Computed values

Ir1 Si2 Ti2(100) surface in P4/mbm, no. 127, slab thickness = 12.2 Å; N12; density of states within about 0.2 eV of the Fermi energy: 0.582 states/eV per atom
Co2 Pt1 Rh1 in I-4m2, no. 119; r2SCAN+rVV10; density of states within about 0.2 eV of the Fermi energy: 0.776 states/eV per atom; ⟨v_F⟩: 3.386 10⁵ m/s; DOS spin polarization near E_F: -56.23 %; maximum atom-resolved spin moment: 2.122 Bohr magnetons
Al2 Au2 Y1(100) surface in I4/mmm, no. 139, slab thickness = 8.2 Å; r²SCAN (remark: doubtful); density of states within about 0.2 eV of the Fermi energy: 0.497 states/eV per atom
mitrofanovite Pt3Te4 in R-3m, (11-20) surface, 4.0 Å film; r²SCAN; density of states within about 0.2 eV of the Fermi energy: 0.647 states/eV per atom
La6 O2 Sn3(101) surface in I4/mmm, no. 139, slab thickness = 4.8 Å; BEEF-vdW; density of states within about 0.2 eV of the Fermi energy: 1.290 states/eV per atom
C1 S1 Sc1 Y1 in R3m, no. 160; GGA-PBEsol; density of states within about 0.2 eV of the Fermi energy: 0.077 states/eV per atom; shear modulus (VRH average): 83.74 GPa; E_VRH: 204.0 GPa; elastic constant C11: 229.2 GPa; elastic constant C12: 69.73 GPa; elastic constant C13: 65.56 GPa
Au1 La2 Rh2 in P4/mbm, no. 127; N12; density of states within about 0.2 eV of the Fermi energy: 0.657 states/eV per atom
Al1 Co1 Hf1 Ru1(110) surface in F-43m, no. 216, slab thickness = 4.3 Å; HSE06 (remark: doubtful); density of states within about 0.2 eV of the Fermi energy: 0.496 states/eV per atom
ScZrSnC in P-6m2, (11-20) surface, 8.3 Å film; LDA; density of states within about 0.2 eV of the Fermi energy: 0.644 states/eV per atom
Cu2 Mn1 Ni1(100) surface in I4/mmm, no. 139, slab thickness = 5.3 Å; HSE12s; density of states within about 0.2 eV of the Fermi energy: 0.294 states/eV per atom; DOS spin polarization near E_F: -12.52 %; maximum atom-resolved spin moment: 4.454 Bohr magnetons
In1 V2(110) surface in I4/mmm, no. 139, slab thickness = 8.9 Å; GGA-PBEsol; density of states within about 0.2 eV of the Fermi energy: 1.056 states/eV per atom
Rh2 Ti1, film with its surfaces parallel to the (010) planes, ≈8 Å thick, Rh → Ni substitution at the outermost Rh sites; HSE06; density of states within about 0.2 eV of the Fermi energy: 0.483 states/eV per atom